Simulation summary

KNdTe2(0001) [R-3m]/GaAs(111)B [F-43m], coincidence cell 2 | r²SCAN+rVV10 | work of separation 0.642 J/m² | shortest distance across 2.71 Å | interface dipole -3.16 eV
Al(111) [Fm-3m]/Bi2Ti4O11(201) [C2/c] | r²SCAN+rVV10 (remark: this method failed a lab check: work of separation) | work of separation 1.21 J/m²
In(110) [I4/mmm]/Re(0001) [P6_3/mmc] | r²SCAN+rVV10 | work of separation 2.57 J/m² | shortest distance across 2.81 Å | contact potential -0.965 eV
Ag(111) [Fm-3m]/GaAs(111)B [F-43m], coincidence cell 3 | r²SCAN+rVV10 (remark: this method failed a lab check: work of separation) | work of separation 1.27 J/m²
Hf(0001) [P6_3/mmc]/Au(111) [Fm-3m] | r²SCAN+rVV10 | work of separation 3.88 J/m² | shortest distance across 2.69 Å | contact potential -0.692 eV
Cr(111) [Im-3m]/ScSi(010) [Cmcm] | r²SCAN+rVV10 | work of separation 3.09 J/m² | shortest distance across 2.46 Å | contact potential 1.07 eV
ScN(100) [Fm-3m]/AlAs(110) [F-43m] | r²SCAN+rVV10 | work of separation 0.718 J/m² | shortest distance across 1.96 Å | interface dipole -1.87 eV
Im-3m Ta(100) on Fm-3m TiC(100) | r²SCAN+rVV10 | work of separation 3.57 J/m² | shortest distance across 2.20 Å | contact potential -0.816 eV
Ru(0001) in contact with TiO2-terminated SrTiO3(001) | r²SCAN+rVV10 (remark: this method failed a lab check: a work of adhesion's change between two substrates) | work of separation 1.93 J/m² | work of adhesion (at most twice the metal's surface energy) 1.93 J/m² | contact angle 114 degrees
AuSn(10-10) [P6_3/mmc]/La2O2S(0001) [P-3m1] | r²SCAN+rVV10 (remark: this method failed a lab check: work of separation) | work of separation 0.578 J/m²
NbSe3(001) [P2_1/m]/Cu(100) [Fm-3m], coincidence cell 4 | r²SCAN+rVV10 | work of separation 1.51 J/m² | shortest distance across 2.34 Å | contact potential 0.718 eV
I41/amd CaCrO4(100) on Fm-3m Cs2PbCl6(111) | r²SCAN+rVV10 | work of separation 0.377 J/m² | shortest distance across 2.92 Å | interface dipole 0.889 eV
P4/nmm SnO(001) on P2/c Lu2WO6(100) | r²SCAN+rVV10 | work of separation 0.577 J/m² | shortest distance across 2.73 Å | interface dipole 0.289 eV
Fe(100) [Im-3m]/TiN(100) [Fm-3m] | r²SCAN+rVV10 | work of separation 3.90 J/m² | shortest distance across 1.92 Å | contact potential 0.998 eV
Pm-3m TmAu(110) on P4mm PbTiO3(210), fit 3 | r²SCAN+rVV10 (remark: this method failed a lab check: work of separation) | work of separation 2.53 J/m²
Nb(110) [Im-3m]/AlInN2(010) [Pmc2_1] [wurtzite (10-10)], coincidence cell 4 | r²SCAN+rVV10 (remark: this method failed a lab check: work of separation) | work of separation 3.49 J/m²